{"compound": "β-Si3N4(0001) surface with 6.0 NH2 and 6.0 NH groups per nm²", "system": "surface N atom (bonded to H and Si, and to Si of the adsorbate; donating an H bond to N; level with the adsorbate-free surface's top heavy atom) beside the adsorbed product of the step N-H* + Si(nPr)Cl3 → N-Si(nPr)Cl2* + HCl, adsorbed at an areal density of 0.67/nm²", "method": "r²SCAN+rVV10", "remark": "the product may have lower forms", "bond length N-H [Å]": 1.04, "bond length N-Si [Å]": 1.74, "bond length N-Si (to the adsorbate) [Å]": 1.68, "hydrogen-bond length from H to its acceptor (donated to N) [Å]": 1.82}
{"compound": "a free-standing (100) film of 2 cation layers cut from monoclinic (P21/c) HfO2", "system": "bare", "method": "one-shot HSE06 on r²SCAN+rVV10 orbitals and geometries", "remark": "not checked against measurements; the k-mesh can miss a band edge", "electron affinity (from the bulk band edge, mean of both faces) [eV]": 2.68}
{"compound": "clean Rh(111)", "system": "C atom (in C5H5; bonded to H and 2 C, and to Rh of the surface; one of 5 alike) of reacted MgCp2 (split into C5H5Mg (on Rh) and C5H5 (on Rh)), adsorbed at an areal density of 1.01/nm²", "method": "r²SCAN ΔSCF on r²SCAN+rVV10 geometries", "remark": "its lab check passed, but had no case like this; other products may be lower", "core-level C 1s binding energy (from the Fermi level, calibrated to one measured line) [eV]": 284.08}
{"compound": "amorphous InGaZnO4 with a low mass density of 5.53 g cm⁻³", "system": "Zn atom (bonded to 4 O; 3.59 Å from the defect) at interstitial H (charge +1; as a hydroxyl; nearest metals Zn at 2.4 Å, Ga at 2.5 Å, Ga at 2.5 Å, In at 2.6 Å and In at 3.0 Å)", "method": "r2SCAN", "remark": "such values missed their lab check; a learned potential made the glass; the sign means little, as η is near 1", "quadrupole coupling C_Q of ⁶⁷Zn [MHz]": 23.6, "field-gradient asymmetry η": 0.91}
{"compound": "the reaction Si(CH3)2(OH)* → Si(CH3)(OH)* + CH3* on Mo(110)", "method": "optB88-vdW//rev-vdW-DF2", "remark": "not checked against measurements", "reaction energy (each species adsorbed separately) [eV]": -0.28}
{"compound": "gas-phase dissociation RhCp(CO)(PF3) → RhCp(PF3) + CO", "method": "B2GP-PLYP-D3(BJ)//ωB97X-D3(BJ)", "remark": "not checked against measurements; a ground state's spin is unsure", "bond dissociation energy at 0 K [eV]": 2.63}
{"compound": "Mo-for-Si substitution at the (110) twin interface in MnP-type NiSi", "system": "one solute per 0.68 nm² of boundary area", "method": "RPBE", "remark": "not checked against measurements; the fracture surfaces are metastable", "Rice-Wang change in the work of separation per solute atom (negative if embrittling) (solute left where the cleavage finds it) [eV]": 0.32}
{"compound": "the aqueous cleavage of the Si-F bond of SiF3-F by NH3", "system": "3 further explicit waters, etchant at 1 mol/L, associative path", "method": "ωB97M-V/SMD//B3LYP-D4", "remark": "this method missed its lab check", "electronic energy of the reactant complex relative to the separated reactants [kJ/mol]": -14.7, "electronic energy of the first intermediate relative to the separated reactants (adduct) [kJ/mol]": -135.9, "electronic energy of the second transition state relative to the separated reactants (2 H transfers) [kJ/mol]": -61.4, "electronic energy of the second intermediate relative to the separated reactants (adduct) [kJ/mol]": -68.5, "electronic energy of the third transition state relative to the separated reactants (Si-N forms) [kJ/mol]": -44.7, "electronic energy of the third intermediate relative to the separated reactants (adduct) [kJ/mol]": -130.8}
{"compound": "elementary step Al(CH3CH(CH2)CH3)3Cl* + RuCl3* → Al(CH3CH(CH2)CH3)2Cl* + Ru(CH3CH(CH2)CH3)Cl3* on the Al termination of RuAl(100)", "method": "harmonic transition-state theory on optB88-vdW//rev-vdW-DF2", "remark": "the same calculation in rev-vdW-DF2 missed its lab check on barriers; a bond is so stretched that an adsorbate may be little more than its pieces; the barrier may be far too high, as the path may not begin at the reactant's lowest pose; only an estimate, as no saddle converged", "log10 of the forward rate constant in s⁻¹ (200 °C, per site at unit coverages)": 1.6, "log10 of the forward rate constant in s⁻¹ (300 °C, per site at unit coverages)": 3.3, "log10 of the forward rate constant in s⁻¹ (400 °C, per site at unit coverages)": 4.6}
{"compound": "amorphous SiO2 surface bearing 4.1 OH groups per nm²", "system": "reaction O-H* + Hf(MeCp)2Me(OMe) → O-Hf(MeCp)2Me* + MeOH (Hf(MeCp)2Me(OMe) = methoxo(methyl)bis(methylcyclopentadienyl)hafnium) at a full inhibitor layer of (dimethylamino)trimethylsilane (bound by SiMe3(NMe2) + H* → SiC3H9* + C2H7N; 2.8 per nm²), 1.45 nm² of surface per supercell", "method": "ωB97M-V//r²SCAN+rVV10", "remark": "not checked against measurements; a higher saddle may lie on the way; one patch of a glass that a learned potential made; the slab has a lower form", "transition-state energy (relative to the separated reactants) [eV]": 2.02, "activation barrier (from the adsorbed state) [eV]": 2.86, "shift of the transition-state energy by the inhibitor (inhibited less uninhibited surface, each at its best site) [eV]": 2.94}
{"compound": "a-GaZnO (Ga:Zn = 2:1)", "system": "O atom (neighbours Ga at 1.85 Å (which has 4 O), Zn at 1.91 Å (4 O), Ga at 1.92 Å (5 O); 2.63 Å from the defect) at an O vacancy (charge +1; the missing O was bonded to 3 Ga; nearest metals Ga at 1.9 Å, Ga at 2.1 Å, Ga at 2.4 Å, Ga at 2.8 Å and Zn at 3.1 Å)", "method": "LAK on r²SCAN geometries", "remark": "a learned potential made the glass; this form is never the stable one in HSE06", "net s spin on the atom (in its PAW sphere) [electrons]": 0.005, "net p spin on the atom (in its PAW sphere) [electrons]": 0.065}
{"compound": "an interstitial O2 molecule in amorphous In-Zn oxide (In:Zn = 5:1)", "system": "at a site beside a void where it rests at charge 0 as a triplet O2 molecule, with O bonded to no metal, and O bonded to no metal", "method": "DD-PBE0", "remark": "a learned potential made the glass; not checked against measurements, and a related check on crystals missed; one site in one model; includes a lasting rearrangement of the glass", "transition level below conduction band (0/-2) [eV]": 0.22, "transition level below conduction band (-1/-2) [eV]": 0.13}
{"compound": "orthorhombic antipolar HfO2 (space group No. 61, Pbca) containing cerium on 6.25% of its cation sites", "system": "Hf30Ce2O64 SQS supercell, one configuration, matched to the polar phase's (111) plane at +3% biaxial strain, own lowest-energy orientation", "method": "r²SCAN+rVV10", "remark": "not checked against measurements", "calculated band gap (counting any defect levels) [eV]": 2.29}
{"compound": "a free-standing (011) film of 8 cation layers cut from polar orthorhombic (Pca21) Hf0.5Zr0.5O2", "system": "polar axis c, Hf and Zr in alternate planes, with 1 × (O replaced by 2 F) on each face per 37 Å² cell, faces named by its polarization as cut", "method": "PBEsol on r²SCAN+rVV10 geometries", "remark": "not checked against measurements; the film left that phase as it relaxed, and what it became depends on the search; rough, as the bare film leaves this phase", "energy change from the bare film (per O replaced by 2 F, taking up HF and giving off H2O, negative if favorable) [eV]": -1.971}
{"compound": "Ge(111)–GeO2 interface", "system": "Ge atom (bonded to 4 Ge at 2.44 to 2.46 Å; 7.6 Å into the Ge from the interface) in a stack", "method": "HSE06", "remark": "one small model of the interface", "intrinsic-atomic-orbital (IAO) charge of Ge (ground state) [e]": 0.00}
{"compound": "dissociation of BH2N(C(CH3)(NCH3))(CH3)* into BHN(C(CH3)(NCH3))(CH3)* and H* on Ru(0001)", "method": "r²SCAN+rVV10//rev-vdW-DF2", "remark": "the same calculation in rev-vdW-DF2 missed its lab check", "activation barrier from the adsorbed reactant [eV]": 0.15, "energy of the transition state relative to the gas-phase reactant [eV]": -3.87}
{"compound": "bare Cu(111)", "system": "reaction RuO4 → RuO3* + O* at a full inhibitor layer of (dimethylamino)dimethyl(octyl)silane (bound by SiMe2(nOct)(NMe2) → SiC12H28N* + ½ H2; 1.3 per nm²), less one molecule per cell,, 1.48 nm² cell, gas at 10 Pa", "method": "transition-state theory on rev-vdW-DF2//r²SCAN+rVV10", "remark": "not checked against measurements; its electronic state is in doubt; with estimated vibrations", "Arrhenius activation energy of the reaction from the adsorbed state (250 °C) [eV]": 0.81, "log10 of the rate constant of the reaction from the adsorbed state in s⁻¹ (250 °C)": 5.3, "log10 of the reverse rate constant in s⁻¹ (250 °C)": 9.3, "log10 of the forward rate per site in s⁻¹, ignoring the reverse reaction (250 °C)": 4.2}
{"compound": "fluorinated α-Al2O3(0001), with 5.1 terminal F and 5.1 bridging F per nm²", "system": "surface Al atom (bonded to 5 O and F; 3.2 Å below the surface's top heavy atom; one of 14 alike)", "method": "PBEsol ΔSCF on r²SCAN+rVV10 geometries", "remark": "its lab check passed, but had no case like this; its calibration, in a metal, may not carry over", "core-level Al 2p3/2 binding energy (from the vacuum level, calibrated to one measured line) [eV]": 82.21}
{"compound": "the gas-phase reaction P(NCO)3 → P(NCO)2 + NCO", "method": "a collision-limit estimate on ωB97M(2)//PBE0-D3(BJ)", "remark": "not checked against measurements", "log10 of an upper bound on the high-pressure rate constant in s⁻¹ (200 °C)": -21.0, "log10 of an upper bound on the high-pressure rate constant in s⁻¹ (300 °C)": -14.0, "log10 of an upper bound on the high-pressure rate constant in s⁻¹ (400 °C)": -9.1}
{"compound": "gas-phase dissociative ionization e⁻ + Mo(NtBu)(NMe2)2 → Mo(NtBu)(NMe2)⁺ + NMe2 + 2 e⁻", "method": "ωB97M-V//ωB97X-D3(BJ)", "remark": "not checked against measurements; a ground state's spin is unsure", "thermochemical threshold energy at 0 K [eV]": 9.42}
{"compound": "gas-phase ligand exchange Mo(N(CH3)2)4 + Al(CH3)2Cl → Mo(N(CH3)2)3Cl + Al(N(CH3)2)(CH3)2", "method": "collision-limit rate theory on ωB97M-V//ωB97X-D3(BJ)", "remark": "not checked against measurements; no saddle was found, and the real rate may be far lower", "log10 of an upper bound on the rate constant in cm³ molecule⁻¹ s⁻¹ (100 °C, high-pressure limit)": -10.3, "log10 of an upper bound on the rate constant in cm³ molecule⁻¹ s⁻¹ (200 °C, high-pressure limit)": -10.1, "log10 of an upper bound on the rate constant in cm³ molecule⁻¹ s⁻¹ (300 °C, high-pressure limit)": -9.9, "log10 of an upper bound on the rate constant in cm³ molecule⁻¹ s⁻¹ (400 °C, high-pressure limit)": -9.8}
{"compound": "α-Ga2O3", "space_group": "R-3c", "system": "Co interstitial (Co_i)", "method": "HSE06", "distance from the Co atom to its nearest neighbour, O (charge +4) [Å]": 1.84, "distance from the Co atom to its nearest neighbour, O (charge +3) [Å]": 1.90, "distance from the Co atom to its nearest neighbour, O (charge +2) [Å]": 2.03, "distance from the Co atom to its nearest neighbour, O (charge +1) [Å]": 2.10}
{"compound": "interstitial W in amorphous W2N", "system": "largest-void insertion with ionic relaxation, mean of the per-site values", "method": "r2SCAN", "remark": "a learned potential made the glass", "Bader charge of W (at the easiest hop's saddle) [e]": 1.29, "Bader volume of W (at the easiest hop's saddle) [Å³]": 14.1, "magnetic moment of W (at the easiest hop's saddle) [μB]": 0.0, "distance from W to its nearest atom (at the easiest hop's saddle) [Å]": 1.98}
{"compound": "(2×1) Si(100) with one hydrogen atom chemisorbed on each atom of the surface dimers", "system": "etch step (*Si)2(*SiH)CH + HCl(g) → (*Si)2CH2 + *SiHCl (HCl breaking the C-Si dimer bond; C in place of the reacting Si atom), simulation box with 1.18 nm² in-plane area", "method": "transition-state theory on HSE06-D3(BJ)//r²SCAN+rVV10 with a CCSD(T) cluster correction", "remark": "r2SCAN+rVV10 missed its lab check on barriers", "log10 of the rate of crossing the barrier in s⁻¹ (from the gas at 1 Torr, per free site, 25 °C)": -26.0, "log10 of the rate of crossing the barrier in s⁻¹ (from the gas at 1 Torr, per free site, 250 °C)": -13.5, "log10 of the rate of crossing the barrier in s⁻¹ (from the gas at 1 Torr, per free site, 600 °C)": -6.7, "log10 of the rate constant of crossing the barrier in s⁻¹ (from the adsorbed state, 25 °C)": -20.8, "log10 of the rate constant of crossing the barrier in s⁻¹ (from the adsorbed state, 250 °C)": -6.7, "log10 of the rate constant of crossing the barrier in s⁻¹ (from the adsorbed state, 600 °C)": 0.8}
{"compound": "TlSr2CaCu2O7", "space_group": "P4/mmm", "system": "r2SCAN structure", "method": "HSE06 + Boltzmann transport with a constant relaxation time", "remark": "the same calculation in r2SCAN missed its lab check on Hall coefficients for a constant mean free path; a component's sign depends on the scattering that is assumed; so anisotropic that a polycrystal's value can lie far from the mean; numerically unsure, as it hardly conducts in one direction", "ordinary weak-field Hall coefficient at 295 K (negative if electron-like) (field along a) [×10⁻¹⁰ m³/C]": -21.6, "ordinary weak-field Hall coefficient at 295 K (negative if electron-like) (field along c) [×10⁻¹⁰ m³/C]": 2.47, "ordinary weak-field Hall coefficient at 295 K (negative if electron-like) (averaged over directions) [×10⁻¹⁰ m³/C]": -13.5}
{"compound": "aq. reaction forming SnCl(OH)2(CH3) plus Sn(OH)3(CH3) from HCl plus Sn(OH)2(CH3)(OSn(OH)2(CH3))", "system": "1 M in pure H2O, no dissociation, no explicit solvent waters", "method": "PBE0-D3(BJ)/SMD//B3LYP-D4", "remark": "checked against only a few measurements", "Gibbs energy of reaction at 25 °C [kJ/mol]": -80.1}
{"compound": "amorphous In-Ga-Zn-O (In:Ga:Zn = 1:3:2)", "system": "Ga atom (neighbours O at 1.82, 1.86, 1.89 and 2.00 Å; nearest metal Ga at 2.84 Å; 1.82 Å from the defect) at an O vacancy (charge +1; the missing O was bonded to 2 Ga and 1 Zn; nearest metals Ga at 1.7 Å, Ga at 1.8 Å, Zn at 2.0 Å, Ga at 2.7 Å and Zn at 3.4 Å)", "method": "HSE06 on r²SCAN geometries", "remark": "not checked against measurements; a learned potential made the glass; this method's Ga and In couplings were 30 to 70% too small in two measured radicals; the isotropic part lacks core polarization; this form is never the stable one in HSE06", "isotropic ⁶⁹Ga hyperfine coupling [MHz]": 63.8, "principal ⁶⁹Ga hyperfine value (smallest in size) [MHz]": 51.8, "principal ⁶⁹Ga hyperfine value (middle in size) [MHz]": 54.3, "principal ⁶⁹Ga hyperfine value (largest in size) [MHz]": 85.3}
{"compound": "silicon dangling bond with two N neighbors and one O neighbor, near the interface between Si(001) and Si4O5N2", "system": "4.1 Å into the amorphous Si4O5N2 from interface 1, total charge 0, reaction: Si-H + HF → Si-F + H2", "method": "r²SCAN+rVV10", "remark": "one path at one site in one model; an end point may not be fully relaxed; more than one step, with one saddle converged; the products have a lower arrangement; not checked against measurements", "reverse barrier [eV]": 1.90}
{"compound": "gas-phase dissociative electron attachment e⁻ + SnMe → Sn⁻ + CH3", "method": "PBE0-D3(BJ)//ωB97X-D3(BJ)", "remark": "not checked against measurements", "thermochemical threshold energy at 0 K [eV]": 0.98}
{"compound": "gaseous IrCl(CO)2⁺", "system": "doublet, cation of: dicarbonylchloroiridium", "method": "ωB97X-D3(BJ)", "Hirshfeld charge on the Ir atom [e]": 0.48, "Hirshfeld charge on the Cl atom [e]": 0.02, "least positive Hirshfeld charge on one carbonyl ligand [e]": 0.24, "most positive Hirshfeld charge on one carbonyl ligand [e]": 0.25, "Hirshfeld spin population on the Ir atom": 0.77, "Hirshfeld spin population on the Cl atom": 0.19}
{"compound": "Si atom loss from gaseous HNSi to form NH", "system": "parent molecule: iminosilylene", "method": "CCSD(T)//ωB97X-D3(BJ)", "remark": "not checked against measurements", "bond dissociation energy at 0 K [eV]": 6.49}
{"compound": "adsorbate-free (111) surface of CoSi2 with Si/Co/Si as its top three atomic layers", "system": "surface Si atom (bonded to 3 Co and 3 Si, and to C of the adsorbate; level with the adsorbate-free surface's top heavy atom; one of 2 alike) beside reacted AlMe3 (split into CH3Al (on Co and Si) and 2 × CH3 (on Si)), adsorbed at an areal density of 0.91/nm²", "method": "r²SCAN+rVV10", "remark": "other products may be lower", "shortest bond length Si-Co [Å]": 2.33, "longest bond length Si-Co [Å]": 2.36, "shortest bond length Si-Si [Å]": 2.55, "longest bond length Si-Si [Å]": 2.58, "bond length Si-C (to the adsorbate) [Å]": 1.89}